First-principles data

Calculations on the AbA BcB AbA BcB polytype of 4-layer WSe₂ (sites lettered from the bottom, anions in capitals, doped by two symmetric gates, carriers at 300 K, atoms held fixed) with rev-vdW-DF2 (remark: not checked against measurements) yield a carrier fraction in layer 3 (counted from the bottom) at 1×10¹³ cm⁻² electron doping of 0.37, a carrier fraction in layer 4 (counted from the bottom) at 1×10¹³ cm⁻² electron doping of 0.16, a carrier fraction in layer 1 (counted from the bottom) at 3×10¹³ cm⁻² electron doping of 0.24, a carrier fraction in layer 2 (counted from the bottom) at 3×10¹³ cm⁻² electron doping of 0.25, a carrier fraction in layer 3 (counted from the bottom) at 3×10¹³ cm⁻² electron doping of 0.31 and a carrier fraction in layer 4 (counted from the bottom) at 3×10¹³ cm⁻² electron doping of 0.20.
Calculations on a 4-layer stack of H-MoTe2 in AbA BcB CaC AbA stacking (sites lettered from the bottom, anions in capitals, doped by two symmetric gates, carriers at 300 K, atoms held fixed) with r2SCAN+rVV10 (remark: not checked against measurements) yield a carrier fraction in layer 3 (counted from the bottom) at 1×10¹³ cm⁻² electron doping of 0.21, a carrier fraction in layer 4 (counted from the bottom) at 1×10¹³ cm⁻² electron doping of 0.08, a carrier fraction in layer 1 (counted from the bottom) at 3×10¹³ cm⁻² electron doping of 0.38, a carrier fraction in layer 2 (counted from the bottom) at 3×10¹³ cm⁻² electron doping of 0.23, a carrier fraction in layer 3 (counted from the bottom) at 3×10¹³ cm⁻² electron doping of 0.18 and a carrier fraction in layer 4 (counted from the bottom) at 3×10¹³ cm⁻² electron doping of 0.21.
With rev-vdW-DF2, we obtain for a 4-layer stack of InSe in AbbA BccB AbbA BccB stacking (sites lettered from the bottom, anions in capitals, doped by two symmetric gates, carriers at 300 K, atoms held fixed) (remark: not checked against measurements) a carrier fraction in layer 3 (counted from the bottom) at 1×10¹³ cm⁻² electron doping of 0.26, a carrier fraction in layer 4 (counted from the bottom) at 1×10¹³ cm⁻² electron doping of 0.23, a carrier fraction in layer 1 (counted from the bottom) at 3×10¹³ cm⁻² electron doping of 0.25, a carrier fraction in layer 2 (counted from the bottom) at 3×10¹³ cm⁻² electron doping of 0.25, a carrier fraction in layer 3 (counted from the bottom) at 3×10¹³ cm⁻² electron doping of 0.24 and a carrier fraction in layer 4 (counted from the bottom) at 3×10¹³ cm⁻² electron doping of 0.26.